Simulation summary

## Al2Li2SiGe (P-4m2)
r2SCAN results
remark: doubtful: it includes the strain energy of another functional's geometry
energy of mixing ΔE_mix (reference states: LiAlGe and LiAlSi, both in space group F-43m): -0.001 meV per atom